Simulation summary

With r²SCAN+rVV10, we obtain for MoB4 (R-3m) a bulk modulus of 289 GPa.
Calculations on RaCu₂O₄ (P4/mnc, no. 128) with r²SCAN+U yield a volume of 17 Å³ per atom.
With r²SCAN+rVV10, we obtain for CsLiBe2I3Br3 (P1) a volume of 32 Å³ per atom.
With r2SCAN meta-GGA, we obtain for a (101) slab of Hf₂Ni₂Sn (P4₂/mnm, no. 136) (spin polarization neglected) a work function of 4.2 eV.